Simulation summary

formula; space group; functional; result
Al2RhCr; Fm-3m; DFT (r2SCAN); "plasma energy ħω_p 4.02 eV; root-mean-square Fermi velocity 5.30 ×10⁵ m/s; resistivity–mean free path product (ρλ) 20.1 ×10⁻¹⁶ Ω m²; transport spin polarization Pt 26 %"
AlAgYCa; F-43m; DFT (r2SCAN); "plasma energy ħω_p 4.62 eV; root-mean-square Fermi velocity 5.94 ×10⁵ m/s; resistivity–mean free path product (ρλ) 14.4 ×10⁻¹⁶ Ω m²"
Au3Rb6O; R-3; DFT (r2SCAN); "plasma energy ħω_p 1.19 eV; root-mean-square Fermi velocity 2.53 ×10⁵ m/s; resistivity–mean free path product (ρλ) 90.3 ×10⁻¹⁶ Ω m²; lowest free-carrier plasma energy 1.12 eV; highest plasma frequency ωp in any direction 1.33 eV; best-axis ρλ 77.4 ×10⁻¹⁶ Ω m²"
Mg4La5Ca; P4/mmm; DFT (r2SCAN); "plasma energy ħω_p 2.29 eV; root-mean-square Fermi velocity 2.85 ×10⁵ m/s; resistivity–mean free path product (ρλ) 31.2 ×10⁻¹⁶ Ω m²; lowest free-carrier plasma energy 0.60 eV; highest plasma frequency ωp in any direction 2.77 eV; best-axis ρλ 21.7 ×10⁻¹⁶ Ω m²"
YPu4O10; I4/m; r2SCAN+U; "plasma energy ħω_p 1.22 eV; root-mean-square Fermi velocity 1.59 ×10⁵ m/s; resistivity–mean free path product (ρλ) 60.0 ×10⁻¹⁶ Ω m²; lowest free-carrier plasma energy 0.90 eV; highest plasma frequency ωp in any direction 1.69 eV; best-axis ρλ 33.5 ×10⁻¹⁶ Ω m²"
ScYGeSe; R3m; DFT (r2SCAN); "plasma energy ħω_p 2.21 eV; root-mean-square Fermi velocity 5.65 ×10⁵ m/s; resistivity–mean free path product (ρλ) 58.4 ×10⁻¹⁶ Ω m²; lowest free-carrier plasma energy 2.04 eV; highest plasma frequency ωp in any direction 2.29 eV; best-axis ρλ 55.0 ×10⁻¹⁶ Ω m²"
FeRuRh2; I4/mmm; DFT (r2SCAN); "plasma energy ħω_p 3.84 eV; root-mean-square Fermi velocity 2.80 ×10⁵ m/s; resistivity–mean free path product (ρλ) 10.5 ×10⁻¹⁶ Ω m²; lowest free-carrier plasma energy 3.55 eV; highest plasma frequency ωp in any direction 3.98 eV; best-axis ρλ 9.97 ×10⁻¹⁶ Ω m²"
NbZrSr2O6; Fm-3m; DFT (r2SCAN); "plasma energy ħω_p 3.52 eV; root-mean-square Fermi velocity 5.40 ×10⁵ m/s; resistivity–mean free path product (ρλ) 21.4 ×10⁻¹⁶ Ω m²"
MgScB4; P6/mmm; DFT (r2SCAN); "plasma energy ħω_p 4.68 eV; root-mean-square Fermi velocity 7.31 ×10⁵ m/s; resistivity–mean free path product (ρλ) 16.4 ×10⁻¹⁶ Ω m²; lowest free-carrier plasma energy 3.61 eV; highest plasma frequency ωp in any direction 5.14 eV; best-axis ρλ 13.5 ×10⁻¹⁶ Ω m²"
Ir6Zr5Mg; Immm; DFT (r2SCAN); "plasma energy ħω_p 4.54 eV; root-mean-square Fermi velocity 4.74 ×10⁵ m/s; resistivity–mean free path product (ρλ) 12.9 ×10⁻¹⁶ Ω m²; lowest free-carrier plasma energy 3.28 eV; highest plasma frequency ωp in any direction 6.27 eV; best-axis ρλ 6.75 ×10⁻¹⁶ Ω m²"
Tc2Lu Laves phase; -; DFT (r2SCAN); "plasma energy ħω_p 4.12 eV; root-mean-square Fermi velocity 3.17 ×10⁵ m/s; resistivity–mean free path product (ρλ) 10.9 ×10⁻¹⁶ Ω m²; lowest free-carrier plasma energy 3.83 eV; highest plasma frequency ωp in any direction 4.25 eV; best-axis ρλ 10.5 ×10⁻¹⁶ Ω m²"
RhSr4; Cmce; r2SCAN+rVV10; "plasma energy ħω_p 2.56 eV; root-mean-square Fermi velocity 3.99 ×10⁵ m/s; resistivity–mean free path product (ρλ) 30.8 ×10⁻¹⁶ Ω m²; lowest free-carrier plasma energy 2.48 eV; highest plasma frequency ωp in any direction 2.65 eV; best-axis ρλ 29.5 ×10⁻¹⁶ Ω m²"
Pt3RuSc4; P4/mmm; DFT (r2SCAN); "plasma energy ħω_p 5.83 eV; root-mean-square Fermi velocity 7.11 ×10⁵ m/s; resistivity–mean free path product (ρλ) 10.8 ×10⁻¹⁶ Ω m²; lowest free-carrier plasma energy 5.58 eV; highest plasma frequency ωp in any direction 6.30 eV; best-axis ρλ 8.92 ×10⁻¹⁶ Ω m²"
Ga5NiCa; P4/mmm; DFT (r2SCAN); "plasma energy ħω_p 5.78 eV; root-mean-square Fermi velocity 8.56 ×10⁵ m/s; resistivity–mean free path product (ρλ) 13.6 ×10⁻¹⁶ Ω m²; lowest free-carrier plasma energy 4.87 eV; highest plasma frequency ωp in any direction 6.18 eV; best-axis ρλ 12.1 ×10⁻¹⁶ Ω m²"
Bi3Zr13; Amm2; DFT (r2SCAN); "plasma energy ħω_p 2.26 eV; root-mean-square Fermi velocity 2.18 ×10⁵ m/s; resistivity–mean free path product (ρλ) 22.5 ×10⁻¹⁶ Ω m²; lowest free-carrier plasma energy 1.41 eV; highest plasma frequency ωp in any direction 2.67 eV; best-axis ρλ 16.7 ×10⁻¹⁶ Ω m²"
Ir3Rh2La2B4; Fmmm; DFT (r2SCAN); "plasma energy ħω_p 2.71 eV; root-mean-square Fermi velocity 3.81 ×10⁵ m/s; resistivity–mean free path product (ρλ) 27.3 ×10⁻¹⁶ Ω m²; lowest free-carrier plasma energy 1.63 eV; highest plasma frequency ωp in any direction 3.82 eV; best-axis ρλ 15.2 ×10⁻¹⁶ Ω m²"